Compound; Symmetry; System; Theory; Remark; Result
Li10Zn4O9; P42/nmc; -; r2SCAN+D3(BJ)-ATM; -; hole mass (harmonic mean over directions) 2.062 m_e
CoNiInSb (cobalt nickel indium antimonide); Pmma; ε_biax = +3% in the (100) plane, all other strains zero; DFT-PBEsol; -; "mean distance to the nearest neighbour 2.560 Å; shortest distance from Ni to its first shell of neighbours 2.493 Å; longest distance from Ni to its first shell of neighbours 2.674 Å"
BeCu2SnSe4 (beryllium copper tin selenide); Aem2; -; PET-OMat-S (machine-learned potential); -; volume 22 Å³/atom
intermetallic Ti2IrAl5; C2/m; -; DFT (r2SCAN); -; volume 15 Å³/atom
Zn3Al2S5Se; R3; -; hybrid DFT (HSE06); -; calculated band gap 3.4 eV
BaSr2Bi2O6 (barium strontium bismuth oxide); I4/mmm; -; MACE-MPA-0+D3(BJ) (machine-learned potential); without LO-TO splitting; highest zone-center phonon 624 cm-1
WCo3; R-3m; on the lattice of NbCo3; DFT (r2SCAN); -; magnetic moment 0.4 μB/atom
intermetallic Pt7Co; I4/mmm; -; DFT-PBEsol; not the ground state; "density of states within about 0.4 eV of the Fermi level 1.458 states/eV per atom; largest spin moment on one atom 2.036 μB; highest zone-centre vibration of the computed cell 213.2 cm⁻¹"